CaNiN [P42/mmc] by optB86b-vdW => density of states within about 0.2 eV of the Fermi energy 0.487 states/eV per atom
NbWAgCu [Pmm2] by HSEsol => density of states within about 0.2 eV of the Fermi energy 0.506 states/eV per atom, mean magnitude of the group velocity on the Fermi surface 5.320 10⁵ m/s
Co4Ru5 [I4/mmm], +2% axial strain along [110] at fixed cross-section by DFT (LDA) => density of states within about 0.2 eV of the Fermi energy 1.282 states/eV per atom
SrAu2Ga2 [P4/nmm], at a pressure of 1 GPa by DFT-HSE06 => density of states within about 0.2 eV of the Fermi energy 0.372 states/eV per atom
CrCo4Ga3 [P4/mmm], at a pressure of 4 GPa by DFT (LDA) => density of states within about 0.2 eV of the Fermi energy 0.735 states/eV per atom, spin polarization near E_F 54.44 %, highest spin magnetic moment among all atomic sites 1.372 μB, magneto-crystalline anisotropy energy per atom (positive values indicate an easy axis) 0.034 meV per atom, magnetocrystalline anisotropy energy density (positive for an easy axis) 0.508 MJ/m³, orbital magnetic moment of the most magnetic element 0.006 μB
VNbCN [C2/m], at 12 GPa by mBEEF => density of states within about 0.2 eV of the Fermi energy 0.353 states/eV per atom
WVS2Se2 [P-6m2] by r²SCAN+D3(BJ) => density of states within about 0.2 eV of the Fermi energy 0.282 states/eV per atom, spin polarization near E_F -43.08 %, arithmetic mean of the Voigt and Reuss shear moduli 35.67 GPa, polycrystalline Young's modulus (Hill) 86.33 GPa, stiffness matrix element C11 185.1 GPa, stiffness matrix element C12 34.22 GPa
FrHgCu2S2 [C2/m] by BEEF-vdW => density of states within about 0.2 eV of the Fermi energy 0.681 states/eV per atom
CuCl2, two-dimensional crystal, uniaxially strained in-plane by +2.4%, normal to a shortest lattice vector, remaining dimensions unchanged by DFT-PBEsol (remark: doubtful: a missing or small moment may come from starting with too little spin, or none) => density of states within about 0.2 eV of the Fermi energy 1.053 states/eV per atom
MoMnFeGa [F-43m] by TM => density of states within about 0.2 eV of the Fermi energy 0.249 states/eV per atom, mean magnitude of the group velocity on the Fermi surface 2.700 10⁵ m/s
Y4Sb3S [Pmm2], +1.5% biaxial strain in the (100) plane by DFT-r2SCAN => density of states within about 0.2 eV of the Fermi energy 0.354 states/eV per atom, energy difference ΔE with respect to the unstrained lattice 5.143 meV per atom, mean in-plane stress σ_∥ (positive = tensile) 1.924 GPa
simple cubic Si, (001) in-plane biaxial strain of +1.5% by optB88-vdW => density of states within about 0.2 eV of the Fermi energy 0.465 states/eV per atom, mean magnitude of the group velocity on the Fermi surface 12.70 10⁵ m/s
NbMo4 [C2/m] by DFT-r2SCAN => density of states within about 0.2 eV of the Fermi energy 0.498 states/eV per atom
Ge3Sn4 [P-3m1] by DFT-PBEsol => density of states within about 0.2 eV of the Fermi energy 0.504 states/eV per atom
Co2Cu5Al [R-3m] by DFT-r2SCAN => density of states within about 0.2 eV of the Fermi energy 0.455 states/eV per atom, spin polarization near E_F -37.09 %, highest spin magnetic moment among all atomic sites 1.931 μB
Mg2Cd2ZnTe5 [R3m] by DFT-HSE06 => density of states within about 0.2 eV of the Fermi energy 0.212 states/eV per atom
Ag3AsSe4 [P-43m] by DFT-PBEsol (remark: doubtful) => density of states within about 0.2 eV of the Fermi energy 0.478 states/eV per atom
MnCu5As [P4/mmm] by DFT-PBEsol => density of states within about 0.2 eV of the Fermi energy 0.546 states/eV per atom, spin polarization near E_F -27.04 %, highest spin magnetic moment among all atomic sites 3.596 μB, magnetocrystalline anisotropy energy density (positive for an easy axis) -0.145 MJ/m³, orbital magnetic moment of the most magnetic element 0.007 μB
Pt4Ni3Ga [I4/mmm] by DFT-PBEsol => density of states within about 0.2 eV of the Fermi energy 1.204 states/eV per atom, spin polarization near E_F -43.69 %, highest spin magnetic moment among all atomic sites 0.643 μB, orbital magnetic moment of the most magnetic element 0.017 μB
MnFe4Co2Ni [I4/mmm] by DFT-r2SCAN => density of states within about 0.2 eV of the Fermi energy 0.580 states/eV per atom, spin polarization near E_F -41.17 %, arithmetic mean of the Voigt and Reuss shear moduli 94.38 GPa, polycrystalline Young's modulus (Hill) 241.2 GPa, stiffness matrix element C11 267.9 GPa, stiffness matrix element C12 140.2 GPa
Y5CoPd4 [P4/mmm] by DFT-PBEsol => density of states within about 0.2 eV of the Fermi energy 0.594 states/eV per atom, spin polarization near E_F 5.07 %, highest spin magnetic moment among all atomic sites 0.874 μB
CoNi3Cu2 [P3m1], -1.2% uniaxial strain along [11-20] by DFT-PBEsol => density of states within about 0.2 eV of the Fermi energy 0.970 states/eV per atom, spin polarization near E_F -61.85 %, highest spin magnetic moment among all atomic sites 1.660 μB, energy difference ΔE with respect to the unstrained lattice 1.331 meV per atom, uniaxial stress (+ tensile, − compressive) -3.379 GPa
Ta [Im-3m] by LAK => density of states within about 0.2 eV of the Fermi energy 1.267 states/eV per atom, mean magnitude of the group velocity on the Fermi surface 5.823 10⁵ m/s
LaCuAuSn2 [I-4m2] by DFT-HSE06 => density of states within about 0.2 eV of the Fermi energy 0.212 states/eV per atom